Formula & Space group & Case & Method & Remark & Result \\
\hline
wurtzite zinc oxide & P6$_{3}$mc, No. 186 & In–vacancy defect pair ($\mathrm{In_{Zn}}$–$\mathrm{V_{O}}$), charge +1, atom: O with 3 Zn at 1.99 to 2.00 Å and 1 In at 2.13 Å, 2.1 Å from the defect & PBEsol ΔSCF on r²SCAN geometries & such values missed their lab check & O 1s core-level shift relative to the perfect crystal 0.40 eV \\
amorphous SiO2 with 4.1 Si-CH3 per nm² & - & O atom (in OH; bonded to H, and to Si of the surface) of reacted OH (bonded to the surface, from which CH3 came loose), coverage 0.69 per nm² & r²SCAN ΔSCF on r²SCAN+rVV10 geometries & not checked against measurements; one small patch, and a learned potential made the glass; other products may be lower & O 1s binding energy shift relative to O bonded to 2 H in gas-phase H$_{2}$O -2.13 eV; initial-state contribution to the O 1s core-level shift relative to O bonded to 2 H in gas-phase H$_{2}$O 0.11 eV; electronic relaxation part of the oxygen 1s XPS shift, referenced to O attached to 2 H in H$_{2}$O vapour -2.24 eV \\
amorphous SiO$_{2}$/amorphous InGaZnO$_{4}$ heterostructure & - & O atom (bonded to 1 Si at 1.64 Å and 2 In at 2.15 to 2.23 Å; 3.2 Å from the defect's centre; 0.1 Å into the amorphous InGaZnO4 from the interface) at an O vacancy with added N (charge +3; spin moment 2 μB; 0.2 Å into the amorphous InGaZnO4 from the interface) in a stack & HSE06 ΔSCF & atoms' shifts narrowly missed their lab check; one small model of the interface; the mean of any spin-split line; includes a wider rearrangement of the stack; atoms move off their sites & ΔBE(O 1s) vs. the interior mean of defect-free amorphous InGaZnO$_{4}$ 1.66 eV \\
glassy InGaZnO$_{4}$ & - & O atom (of a hydroxyl; neighbours In at 2.14 Å (which has 6 O), Zn at 2.21 Å (6 O); H at 0.981 Å; 0.98 Å from the defect) at interstitial H (charge +1; as a hydroxyl; nearest metals Zn at 2.5 Å, Zn at 2.5 Å, In at 2.6 Å, In at 2.8 Å and In at 3.1 Å) & HSE06 ΔSCF on r²SCAN geometries & a learned potential made the glass; includes a lasting rearrangement of the glass; without the cell's charged background, about 0.2 eV higher per unit of positive charge & ΔBE(O 1s) relative to the O mean in the defect-free film 0.79 eV \\
HfO2/SiO2 on Si(001) & - & O atom (bonded to 2 Si at 1.64 to 1.68 Å with an angle of 126°; 2.7 Å from the defect's centre; 1.8 Å into the amorphous SiO2 from the SiO2/HfO2 interface nearest the channel's lower face) at an O vacancy (charge 0; 1.3 Å into the amorphous SiO2 from the Si/SiO2 interface at the channel's lower face) in a stack & PBEsol ΔSCF on HSE06 geometries & atoms' shifts narrowly missed their lab check; one small model of the interface & ΔBE of O 1s (reference: mean line inside the a-SiO$_{2}$ on top of the channel, defect absent) -0.18 eV; initial-state part of the O 1s shift (relative to the mean line inside the amorphous SiO2 on the channel's upper face without the defect) 0.28 eV; final-state (screening) part of the O 1s shift (relative to the mean line inside the amorphous SiO2 on the channel's upper face without the defect) -0.46 eV \\
hexagonal lanthana & - & C incorporated on the O sublattice, charge -2, on the O site with 6 La at 2.73 Å, atom: O with 4 La at 2.33 to 2.39 Å, 3.2 Å from the defect & HSE06 ΔSCF on r²SCAN geometries & such values missed their lab check & oxygen 1s core-electron binding energy minus its value at the same site in the defect-free lattice -0.36 eV; O 1s core-level binding energy shift relative to the average over O sites in the perfect crystal -0.23 eV \\
glassy Ga$_{2}$O$_{3}$ & - & O atom (neighbours Ga at 1.90 Å (which has 4 O), Ga at 1.93 Å (4 O), Ga at 1.99 Å (4 O); 2.31 Å from the defect) at an O vacancy holding one H (charge +1; as H on metal; the missing O was bonded to 3 Ga; nearest metals Ga at 1.7 Å, Ga at 2.0 Å, Ga at 2.0 Å, Ga at 2.9 Å and Ga at 3.1 Å) & r²SCAN ΔSCF & not checked against measurements; a learned potential made the glass; without the cell's charged background, about 0.2 eV higher per unit of positive charge & ΔBE(O 1s) relative to the O mean in the defect-free film 1.18 eV \\
In-Ga-Zn oxide (amorphous, 1:4:1 metal atomic ratio) & - & O atom (of a hydroxyl; neighbours In at 2.16 Å (which has 6 O), In at 2.45 Å (6 O); H at 0.970 Å; 0.97 Å from the defect) at interstitial H (charge +1; as a hydroxyl; nearest metals In at 2.5 Å, In at 2.7 Å, Ga at 3.0 Å, In at 3.2 Å and In at 3.3 Å) & r²SCAN ΔSCF & a learned potential made the glass; without the cell's charged background, about 0.2 eV higher per unit of positive charge & ΔBE(O 1s) relative to the O mean in the defect-free film 0.59 eV \\
HZO (HfZrO$_{4}$) & Pc, No. 7 & Al–H defect pair ($\mathrm{Al_{Hf}}$–$\mathrm{H_{i}}$), polar orthorhombic phase, Hf and Zr in alternate (001) planes, charge 0, atom: O with 1 H at 0.98 Å, 1 Al at 1.97 Å, 1 Hf at 2.42 Å and 1 Zr at 2.43 Å, 1.0 Å from the defect & HSE06 ΔSCF on r²SCAN geometries & such values missed their lab check & oxygen 1s core-electron binding energy minus its value at the same site in the defect-free lattice 1.78 eV; O 1s core-level binding energy shift relative to the average over O sites in the perfect crystal 1.54 eV \\
glassy In$_{2}$O$_{3}$ & - & O atom (neighbours In at 2.15 Å (which has 6 O), In at 2.18 Å (5 O), In at 2.24 Å (4 O), In at 2.42 Å (5 O); 2.91 Å from the defect) at an O vacancy holding one H (charge +1; as H on metal; the missing O was bonded to 3 In; nearest metals In at 1.9 Å, In at 2.0 Å, In at 2.9 Å, In at 3.6 Å and In at 3.7 Å) & HSE06 ΔSCF on r²SCAN geometries & not checked against measurements; a learned potential made the glass; without the cell's charged background, about 0.2 eV higher per unit of positive charge & ΔBE(O 1s) relative to the O mean in the defect-free film 0.33 eV \\
In-Ga-Zn oxide (amorphous, 1:3:2 metal atomic ratio) & - & O atom (of those within 4 Å) whose 1s level changes most at an O vacancy holding two H (charge 0) & HSE06 ΔSCF on r²SCAN geometries & not checked against measurements; a learned potential made the glass; some sites aren't minima in HSE06; some sites include a lasting rearrangement of the glass & average O 1s binding energy shift of 6 sites with respect to the O average in the defect-free film -0.18 eV; shift in O 1s core-electron binding energy (ΔCEBE) from the O average of the film without defects, minimum of 6 sites -0.43 eV; XPS binding-energy shift of O 1s from the oxygen average in the defect-free film (highest value among 6 sites) 0.42 eV; 1-standard-deviation spread of the O 1s XPS chemical shift over 6 sites 0.31 eV \\
amorphous HfO$_{2}$/amorphous Al$_{2}$O$_{3}$ heterostructure & - & O atom (bonded to 1 Al at 1.70 Å and 1 Hf at 1.90 Å with an angle of 147°; 1.5 Å from the defect's centre; 0.4 Å into the amorphous Al2O3 from the interface) at an O vacancy (charge +2; 0.5 Å into the amorphous Al2O3 from the interface) in a stack & HSE06 ΔSCF & atoms' shifts narrowly missed their lab check; one small model of the interface; includes a wider rearrangement of the stack; the band offset between the layers probably has the wrong sign & ΔBE(O 1s) vs. the interior mean of defect-free amorphous HfO$_{2}$ 0.50 eV \\
amorphous ternary oxide containing indium and zinc in a mole ratio of 5 to 1 & - & O atom (neighbours In at 2.14 Å (which has 6 O), In at 2.20 Å (5 O), In at 2.21 Å (6 O), In at 2.23 Å (6 O); 3.87 Å from the defect) at interstitial H (charge -1; as H on metal; nearest metals In at 1.9 Å, In at 2.0 Å, In at 2.7 Å, In at 2.9 Å and In at 3.4 Å) & r²SCAN ΔSCF & not checked against measurements; a learned potential made the glass; usually not the lowest form at this charge; includes a lasting rearrangement of the glass; without the cell's charged background, about 0.2 eV higher per unit of positive charge & ΔBE(O 1s) relative to the O mean in the defect-free film -0.06 eV \\
amorphous Al$_{2}$O$_{3}$/amorphous SiO$_{2}$ heterostructure & - & O atom (bonded to 2 Si at 1.58 to 1.62 Å with an angle of 137°; 0.8 Å into the amorphous SiO2 from the interface) in a stack & HSE06 ΔSCF & atoms' shifts narrowly missed their lab check; one small model of the interface; includes this model's interface dipole & O 1s XPS peak shift towards higher binding energy from the average position inside the amorphous Al$_{2}$O$_{3}$ 1.67 eV \\
m-HfO$_{2}$(001) on a-SiO$_{2}$ & - & O atom (bonded to 1 H at 0.96 Å, 1 Si at 1.83 Å and 1 Hf at 2.19 Å; bonded to the added H; 0.7 Å into the amorphous SiO2 from the interface) at interstitial H (charge +1; 1.5 Å into the amorphous SiO2 from the interface) in a stack & HSE06 ΔSCF & atoms' shifts narrowly missed their lab check; one small model of the interface & ΔE$_{B}$(O 1s) relative to the same atom in the defect-free system 2.51 eV \\
In-Ga-Zn oxide (amorphous, 3:1:2 metal atomic ratio) & - & O atom (of a hydroxyl; neighbours In at 2.13 Å (which has 5 O), In at 2.16 Å (6 O); H at 0.973 Å; 0.97 Å from the defect) at interstitial H (charge +1; as a hydroxyl; nearest metals In at 2.6 Å, In at 2.7 Å, Ga at 2.9 Å, In at 3.0 Å and Ga at 3.1 Å) & LAK ΔSCF on r²SCAN geometries & a learned potential made the glass; without the cell's charged background, about 0.2 eV higher per unit of positive charge & ΔBE(O 1s) relative to the O mean in the defect-free film 1.99 eV \\